Computed values

* V2Se3 in C2/m, two-dimensional crystal, 2L: r2SCAN+D3(BJ) cleaving energy 0.50 J m-2
* TaTe3 in P21/m, two-dimensional crystal, 1 monolayer: PET-MAD-S 1.6+D3(BJ) (machine-learned potential) cleaving energy 0.41 J m-2
* ZrTeS4 in C2/m, two-dimensional crystal, 1 monolayer: rVV10 cleaving energy 0.35 J m-2
* tantalum ditelluride (TaTe2) in R3m, two-dimensional crystal, 1 monolayer: r2SCAN+D3(BJ) cleaving energy 0.46 J m-2
* nickel disulfide (NiS2) in P21/c, two-dimensional crystal, 4L: r2SCAN+rVV10 cleaving energy 0.50 J m-2
* bismuth selenoiodide (BiSeI) in P21/m, two-dimensional crystal, 1 monolayer: PET-OMat-S+D3(BJ) (machine-learned potential) cleaving energy 0.23 J m-2
* Nb3SBr7 in P3m1, sheet, 3 layers: r2SCAN+D3(BJ) cleaving energy 0.37 J m-2
* Nb2W2O11 in R-3m, two-dimensional crystal, 2L: PET-OMat-S+D3(BJ) (machine-learned potential) cleaving energy 0.42 J m-2
* HfTeSe4 in P2/m, two-dimensional crystal, 4L: rVV10 cleaving energy 0.40 J m-2
* TaTe4I in P-1, two-dimensional crystal, 1 monolayer: PET-OMat-S+D3(BJ) (machine-learned potential) cleaving energy 0.38 J m-2
* Zr2Se3Te in C2/m, two-dimensional crystal, 1 monolayer: HSE06+D3 cleaving energy 0.23 J m-2
* GaSe in C2/m, sheet, 2 layers: PET-OMAD-S+D3(BJ) (machine-learned potential) cleaving energy 0.49 J m-2